Calculated properties

formula  symmetry  system  functional  remark  result
monoclinic HfO2  P21/c  Ir interstitial (Ir_i), charge -1, atom: Hf with 7 O at 2.05 to 2.37 Å and 1 Ir at 2.63 Å, 2.6 Å from the defect  HSE06 ΔSCF on r2SCAN geometries  such values missed their lab check, which had only other elements; the frozen core may make Hf's shifts 10 to 20% too large  Hf 4f BE shift vs. pristine crystal -0.80 eV
monoclinic HfO2(001) film on an amorphous SiO2 substrate  -  Hf atom (bonded to 7 O at 2.04 to 2.21 Å; 3.4 Å from the defect's centre; 4.1 Å into the monoclinic HfO2 from the interface) at interstitial H (charge +1; 4.8 Å into the monoclinic HfO2 from the interface) in a stack  r2SCAN ΔSCF on HSE06 geometries  atoms' shifts narrowly missed their lab check; one small model of the interface; the frozen core made Hf's shifts 21% too large in test molecules  Hf 4f CLS vs. the same atom with the defect absent 0.21 eV